{"compound": "H-covered Ge(100)-(2×1) at 1 ML (one H per dimer atom)", "system": "reaction Ge-H* + ZrCl4 → Ge-ZrCl3* + HCl (ligand exchange on a hydrogen-ended surface), surface supercell of 1.28 nm²", "method": "RPBE//r2SCAN+rVV10", "remark": "not checked against measurements", "adsorption energy before reaction, E(adsorbed) − E(separated) [eV]": 0.51, "reaction energy with both reactants and products at infinite separation [eV]": 1.47, "product-complex energy relative to the separated reactants (products adsorbed, not yet desorbed) [eV]": 1.63, "ΔE_des of the gaseous product [eV]": -0.15}
{"compound": "bare InAs(110) surface", "system": "reaction ZnEt2 → ZnEt* + Et* (dissociative adsorption), surface supercell of 1.57 nm²", "method": "r2SCAN+rVV10", "remark": "not checked against measurements", "adsorption energy before reaction, E(adsorbed) − E(separated) [eV]": -1.01, "reaction energy relative to the separated reactants [eV]": -1.21, "reaction energy at the most stable site found, from separated reactants to product [eV]": -1.33}
{"compound": "adsorbate-free monoclinic WO3(001)", "system": "reaction TiCl4 → TiCl3* + Cl* (dissociative adsorption), surface supercell of 1.08 nm²", "method": "rev-vdW-DF2//r2SCAN+rVV10", "remark": "not checked against measurements", "adsorption energy before reaction, E(adsorbed) − E(separated) [eV]": -0.83, "reaction energy relative to the separated reactants [eV]": -0.53, "reaction energy at the most stable site found, from separated reactants to product [eV]": -0.51}
{"compound": "rutile TiO2(110), clean surface", "system": "reaction H2S → SH* + H* (dissociative adsorption), surface supercell of 1.15 nm²", "method": "RPBE//r2SCAN+rVV10", "remark": "not checked against measurements; sensitive to the slab's thickness", "adsorption energy before reaction, E(adsorbed) − E(separated) [eV]": -0.12, "reaction energy relative to the separated reactants [eV]": -0.22}
{"compound": "bare GaAs(110) surface", "system": "reaction Sb(CH3)3(g) → Sb(CH3)2* + CH3* (dissociative adsorption; Sb(CH3)2 goes to the As atom and CH3 to the Ga atom) at two top atoms that face each other across a trough (bare Ga and bare As), surface supercell of 1.35 nm²", "method": "HSE06-D3(BJ)//r2SCAN+rVV10", "remark": "not checked against measurements", "adsorption energy before reaction, E(adsorbed) − E(separated) [eV]": -1.41, "reaction energy relative to the separated reactants [eV]": -0.99}
{"compound": "β-Si3N4(0001) functionalized with 6.0 NH2 and 6.0 NH per square nanometer", "system": "reaction N-H* + B(OEt)3 → N-B(OEt)2* + EtOH (first ligand exchange), simulation cell of area 1.50 nm²", "method": "HSE06-D3(BJ)//r2SCAN+rVV10 with a ωB97M-V cluster correction", "remark": "not checked against measurements", "E(pre-reaction complex) − E(surface) − E(gas-phase reactant) [eV]": -0.77, "E_rxn (non-interacting reactants to non-interacting products) [eV]": 0.04, "reaction energy ΔE from non-interacting reactants to adsorbed products, desorption not included [eV]": -0.40, "energy required to desorb the gaseous product [eV]": 0.44}
{"compound": "hydroxylated monoclinic HfO2 (001) with a bridging OH density of 7.6 nm⁻²", "system": "reaction O-H* + SiH(NMe2)3 → O-SiH(NMe2)2* + HNMe2 (first ligand exchange), simulation cell of area 1.06 nm²", "method": "HSE06-D3(BJ)//r2SCAN+rVV10", "remark": "not checked against measurements", "E(pre-reaction complex) − E(surface) − E(gas-phase reactant) [eV]": -1.24, "E_rxn (non-interacting reactants to non-interacting products) [eV]": 0.03, "overall reaction energy at the most favourable site found (isolated reactants → isolated products) [eV]": -1.50, "reaction energy ΔE from non-interacting reactants to adsorbed products, desorption not included [eV]": -1.22, "energy required to desorb the gaseous product [eV]": 1.25}
{"compound": "uncovered Ta(110) surface", "system": "reaction TaCl5 → TaCl4* + Cl* (dissociative adsorption), surface supercell of 1.23 nm²", "method": "rev-vdW-DF2//r2SCAN+rVV10", "remark": "not checked against measurements", "adsorption energy before reaction, E(adsorbed) − E(separated) [eV]": -4.74, "reaction energy at the most stable site found, from separated reactants to product [eV]": -5.34}
{"compound": "bare β-Ga2O3(010)", "system": "etch step *Ga + *OH + HF(g) → *Ga-F + H2O(g) (HF turning OH into H2O; once the site has reacted with 1 HF), 1.37 nm² cell", "method": "HSE06-D3(BJ)//r2SCAN+rVV10", "remark": "not checked against measurements; the surface is metastable, as it has a lower form", "E_ads = E(surface + reactant) − E(surface) − E(reactant) [eV]": -0.27, "E_rxn (non-interacting products minus non-interacting reactants) [eV]": 0.47, "adsorbed product complex energy with respect to the isolated reactants [eV]": -1.21}
{"compound": "clean Ge(001)-2×1", "system": "reaction AsH3(g) → AsH2* + H* (dissociative adsorption; AsH2 goes to the B atom and H to the Ge atom) at the two atoms of one dimer (bare Ge and bare B), 2.56 nm² cell", "method": "HSE06-D3(BJ)//r2SCAN+rVV10", "remark": "not checked against measurements", "adsorption energy before reaction, E(adsorbed) − E(separated) [eV]": -1.14, "reaction energy relative to the separated reactants [eV]": -1.76, "reaction energy at the most stable site found, from separated reactants to product [eV]": -2.12}
{"compound": "(101)-oriented alpha-cristobalite SiO2 with a silanol number of 4.9 OH/nm2 (all single silanols)", "system": "reaction O-Ge(OMe)3* + Te(SiMe3)2 → O-Ge(OMe)2(Te(SiMe3))* + SiMe3(OMe) (ligand swap with a co-reactant; following O-H* + Ge(OMe)4 → O-Ge(OMe)3* + MeOH; the grafted Ge is bonded to one O of the surface), simulation cell of area 1.63 nm²", "method": "HSE06-D3(BJ)//r2SCAN+rVV10", "remark": "not checked against measurements", "E(pre-reaction complex) − E(surface) − E(gas-phase reactant) [eV]": -0.99, "E_rxn (non-interacting reactants to non-interacting products) [eV]": -1.13, "overall reaction energy at the most favourable site found (isolated reactants → isolated products) [eV]": -1.23, "reaction energy ΔE from non-interacting reactants to adsorbed products, desorption not included [eV]": -1.70, "energy required to desorb the gaseous product [eV]": 0.57}
{"compound": "CuCl (110) surface", "system": "ligand transfer Cl* + Hacnac → acnac* + HCl (acnac = 4-iminopent-2-en-2-olate), which hands acnac to a top Cu atom (originally bonded to 3 Cl), cell area 1.60 nm²", "method": "rev-vdW-DF2//r2SCAN+rVV10", "remark": "not checked against measurements; other bonds change too; the whole slab distorted, so it may not be the real surface", "E_ads of the reactant prior to reaction (more negative = stronger binding) [eV]": -0.96}